HSE06 + transition-state theory with a kT/h prefactor predicts that an O vacancy near the interface of amorphous Al2O3 on amorphous In3GaZn2O8 (0.4 Å into the amorphous In3GaZn2O8 from interface 1, total charge +1, reaction: H in the O vacancy → the vacancy + H on a nearby anion) (remark: one path at one site in one model; not checked against measurements) has a log10 of the zero-point-corrected forward rate per second (at 125 °C) of -7.8, a log10 of the zero-point-corrected forward rate per second (at 400 °C) of 0.9, a log10 of the zero-point-corrected reverse rate per second (at 125 °C) of -5.2 and a log10 of the zero-point-corrected reverse rate per second (at 400 °C) of 2.4.
HISS + transition-state theory with a kT/h prefactor gives a regular As-As bond near the Al2O3/As-terminated In0.5Ga0.5As(001) interface (1.2 Å into the In0.5Ga0.5As from interface 1, the upper As-terminated (001) face of In0.5Ga0.5As against Al2O3, total charge +1, reaction: among the atoms of As-H-As, a step that breaks As-As and As-H and forms As-As, O-H and Al-O) (remark: one path at one site in one model; a more direct path may be much lower; more than one step, with one saddle converged; not checked against measurements) a log10 of the zero-point-corrected forward rate per second (at 125 °C) of -20.7 and a log10 of the zero-point-corrected forward rate per second (at 400 °C) of -6.8.
HSE06 + transition-state theory with a kT/h prefactor predicts that a Si DB with two Si and one O nearest neighbours near the interface of Si(001)/SiO2/HfO2:La (0.5 Å into the Si from interface 1, the upper (001) face of Si against SiO2, total charge 0, reaction: Si• + H2 → Si-H + H) (remark: one path at one site in one model; the released atom ends up bonded, not free; may include a change elsewhere in the stack; this method missed its lab check) has a log10 of the zero-point-corrected forward rate per second (at 125 °C) of 2.7 and a log10 of the zero-point-corrected forward rate per second (at 400 °C) of 7.1.
HSE06 + transition-state theory with a kT/h prefactor gives a threefold-coordinated C atom with one dangling bond and three Si neighbours, near the interface between SiO2 and 4H-SiC(11-20) (0.8 Å into the 4H-SiC from interface 2, total charge 0, reaction: C• + H2 → C-H + H) (remark: one path at one site in one model; this method missed its lab check) a log10 of the zero-point-corrected forward rate per second (at 125 °C) of 2.8, a log10 of the zero-point-corrected forward rate per second (at 400 °C) of 7.2, a log10 of the zero-point-corrected reverse rate per second (at 125 °C) of 5.0 and a log10 of the zero-point-corrected reverse rate per second (at 400 °C) of 8.5.
r2SCAN + transition-state theory with a kT/h prefactor predicts that a Si dangling bond (backed by three Si, a centre of the Pb family) near the interface of SiO2 on Si(001) (model 2) (1.2 Å into the Si from interface 2, total charge 0, reaction: Si• + H2 → Si-H + H) (remark: one path at one site in one model; the released atom ends up bonded, not free; the same calculation in HSE06 missed its lab check) has a log10 of the zero-point-corrected forward rate per second (at 125 °C) of 8.4, a log10 of the zero-point-corrected forward rate per second (at 400 °C) of 10.5, a log10 of the zero-point-corrected reverse rate per second (at 125 °C) of 7.2 and a log10 of the zero-point-corrected reverse rate per second (at 400 °C) of 9.8.
HISS + transition-state theory with a kT/h prefactor predicts that O vacancy near the amorphous SiO2/amorphous InGaZnO4 interface (6.4 Å into the amorphous InGaZnO4 from interface 1, total charge 0, reaction: the O vacancy + H2 → 2 H on its cations) (remark: one path at one site in one model; the reactants have a lower arrangement; not checked against measurements) has a log10 of the zero-point-corrected forward rate per second (at 125 °C) of 10.4 and a log10 of the zero-point-corrected forward rate per second (at 400 °C) of 11.7.
HISS + transition-state theory with a kT/h prefactor gives an O vacancy near the interface of monoclinic HfO2(001) on amorphous SiO2 (2.5 Å into the monoclinic HfO2 from interface 1, total charge +2, reaction: H in the O vacancy + H on a nearby anion → the vacancy + H2) (remark: one path at one site in one model; not checked against measurements) a log10 of the zero-point-corrected forward rate per second (at 125 °C) of -1.7, a log10 of the zero-point-corrected forward rate per second (at 400 °C) of 4.5, a log10 of the zero-point-corrected reverse rate per second (at 125 °C) of 4.5 and a log10 of the zero-point-corrected reverse rate per second (at 400 °C) of 8.1.
HISS + transition-state theory with a kT/h prefactor predicts that regular O atom near the a-HfO2/a-InGa3Zn2O8 interface (3.4 Å into the amorphous HfO2 from interface 1, total charge +1, reaction: O-H → H on another O, sought towards the channel's middle) (remark: one path at one site in one model; an end point may not be fully relaxed; may include a change elsewhere in the stack; not checked against measurements) has a log10 of the zero-point-corrected forward rate per second (at 125 °C) of 5.4 and a log10 of the zero-point-corrected forward rate per second (at 400 °C) of 8.7.